- RuF5 adsorbed on an aluminum-terminated RuAl(100) slab precovered with 22.3 ruthenium atoms per nm², supercell area of 1.07 nm²: optB88-vdW//rev-vdW-DF2 (remark: the same calculation in rev-vdW-DF2 missed its lab check on clean surfaces; the layer rearranges into a lower form than its reference; an adsorbed state may be short-lived; it may split as it lands; the layer has a lower arrangement that the search missed; the layer is metastable) energy of adsorption (negative = exothermic) -6.23 eV, change in adsorbate binding energy from the clean surface (positive = weakened, negative = strengthened) 2.97 eV
- amorphous phase of In-Ga-Zn-O with 1:4:1 cation stoichiometry, Ga atom (neighbours O at 1.84, 1.92, 1.95 and 2.11 Å; H at 1.66 Å; nearest metal Ga at 2.86 Å; 1.66 Å from the defect) at interstitial H (charge -1; as H on metal; nearest metals Ga at 1.7 Å, Zn at 1.9 Å, Ga at 2.5 Å, Ga at 2.6 Å and Ga at 3.2 Å): HSE06 on r2SCAN geometries (remark: such values missed their lab check; a learned potential made the glass; usually not the lowest form at this charge) C_Q (e²qQ/h) of ⁷¹Ga -20.7 MHz, asymmetry parameter η of the electric field gradient tensor 0.62
- SiOCN (amorphous, 11 at% H, model formula Si40O40N18C10H14), reaction Si-C + HBr → Si-Br + H-C of one molecule with one Si-C bond, for cleavage of one typical 1.88 Å bond between the Si under attack (bound to 2 O, 1 N, 1 C) and the departing C (bound to 2 H, 2 Si, at 106°, 106° and 129° to that bond): PBE0-D3(BJ) on r2SCAN+rVV10 geometries (remark: the glass is a bond-switching model) calculated Γ-point band gap of the cell before the molecule is introduced 6.04 eV, calculated Γ-point electronic gap of the cell in the initial state (molecule in place, not yet reacted) 6.04 eV, calculated HOMO–LUMO gap of the transition-state cell at Γ 5.27 eV, calculated Γ-point band gap of the product supercell 5.68 eV
- reaction IrCp(CO)2* → Ir(CO)2* + (Cp)* on Ir(211) precovered with 5.5 H per nm², supercell area of 1.82 nm²: harmonic transition-state theory on r2SCAN+rVV10//rev-vdW-DF2 (remark: the same calculation in rev-vdW-DF2 missed its lab check on clean surfaces' barriers; the saddle is mainly another motion than the bond's breaking; may be too fast, as any rise to the separated fragments isn't counted) log10 of the reactive sticking probability at 300 °C, assuming no blocking by the layer 0.0